First-principles data

formula & space group & system & method & remark & mean in-plane stress, positive in tension [GPa] \\
\hline
tetragonal HfSiSe (hafnium silicon selenide) & P4/nmm & (001) in-plane biaxial strain of +2% & DFT (PBE) & - & 4.235 \\
brannerite-type zinc metavanadate & C2/m & (001) in-plane biaxial strain of -2.4% & DFT (r2SCAN) & - & -4.845 \\
orthorhombic AuSn2Sb2 & Aea2 & (001) in-plane biaxial strain of -2% & DFT (PBEsol) & - & -1.414 \\
beta-tridymite silicon(IV) oxide & P63/mmc & (11-20) in-plane biaxial strain of -3% & DFT (PBE) & - & -6.347 \\
monoclinic NiCu2Al & P2/m & (001) in-plane biaxial strain of +0.5% & DFT (PBE) & doubtful & 1.602 \\
hexagonal KZnP & P63/mmc & (0001) in-plane biaxial strain of +2% & DFT (PBE) & - & 2.546 \\
trigonal Sn2GeTe3 & P-3m1 & (11-20)-plane biaxial strain: +2%, cell clamped out of plane & DFT (r2SCAN) & - & 2.110 \\
SrCaCu2O4 & P4/mmm & +1% biaxial strain in the (001) plane & DFT (PBEsol) & doubtful & 4.236 \\
ZrSi2O6 & C222 & +4.5% biaxial strain in the (001) plane, other dimensions held & DFT (PBE) & - & 8.786 \\
orthorhombic Cd5Ga3 & Pmmm & (010) in-plane biaxial strain of +1% & DFT (PBEsol) & - & 0.968 \\
hexagonal WMoSe2Te2 & P-6m2 & (0001) in-plane biaxial strain of +2.4% & rev-vdW-DF2 & - & 4.025 \\
tetragonal Pb4C3Ge & P-4m2 & (001) in-plane biaxial strain of +1.5% & DFT (PBEsol) & - & 1.423 \\
rhombohedral HfSiC2 & R3m & (0001)-plane biaxial strain: +3%, cell clamped out of plane & DFT (PBEsol) & - & 10.49 \\
monoclinic Pd2Se3S & P21 & (001) in-plane biaxial strain of -0.75% & rev-vdW-DF2 & - & -0.907 \\
tetragonal K2Si2O5 (dipotassium disilicate) & I41/a & (110) in-plane biaxial strain of -1% & DFT (PBEsol) & - & -0.574 \\
orthorhombic InOF (indium oxide fluoride) & Fddd & (010)-plane biaxial strain: +1.5%, cell clamped out of plane & DFT (PBE) & - & 4.168 \\
rhombohedral SnZnS2 & R3m & (0001)-plane biaxial strain: +2.4%, cell clamped out of plane & rev-vdW-DF2 & doubtful & 2.476 \\
tetragonal Cu4SbAs & P4mm & (001) in-plane biaxial strain of +2.25% & DFT (PBE) & doubtful & 2.582 \\
tetragonal SrHfO3 (strontium hafnium oxide) & P4/mbm & (110) in-plane biaxial strain of -1.5% & DFT (PBEsol) & - & -6.409 \\
tetragonal Ca2CuO2Cl2 (CCOC) & I4/mmm & (001) in-plane biaxial strain of +2% & DFT (LDA) & doubtful & 4.354 \\
rhombohedral Ge3Si3N8 & R3 & (0001) in-plane biaxial strain of -3.6% & DFT (PBEsol) & - & -19.45 \\
tetragonal LuBa2Cu3O6 & P4/mmm & (001) in-plane biaxial strain of -2.4% & DFT (r2SCAN) & - & -8.111 \\
stannite-type copper zinc tin selenide & - & (001) in-plane biaxial strain of +1.5% & DFT (PBE) & doubtful & 0.821 \\
hexagonal SrCuSb & P63/mmc & (0001) in-plane biaxial strain of +3% & DFT (PBEsol) & doubtful & 4.027 \\
orthorhombic PdAuSn8 & C222 & (001) in-plane biaxial strain of +2% & DFT (r2SCAN) & - & 1.626 \\
orthorhombic In3Sb & Pmm2 & (100) in-plane biaxial strain of -2.4% & DFT (LDA) & - & -2.413 \\
defect chalcopyrite zinc indium selenide & - & (001)-plane biaxial strain: +2%, cell clamped out of plane & DFT (PBEsol) & - & 1.465 \\
monoclinic Sr4CuCoN4 & C2/m & (001) in-plane biaxial strain of -0.5% & DFT (PBEsol) & doubtful & -0.773 \\
trigonal Ge3Si & P3m1 & (0001) in-plane biaxial strain of +2.4% & rev-vdW-DF2 & - & 3.336 \\
SnGe3Se3Te & Pm & -4.5% biaxial strain in the (001) plane, other dimensions held & rev-vdW-DF2 & - & -3.706 \\
hexagonal GST147 & P-3m1 & (0001)-plane biaxial strain: +2%, cell clamped out of plane & rVV10 & - & 1.712 \\
Ge2Ga2Te5 & P-3m1 & -2% biaxial strain in the (0001) plane & rev-vdW-DF2 & - & -1.638 \\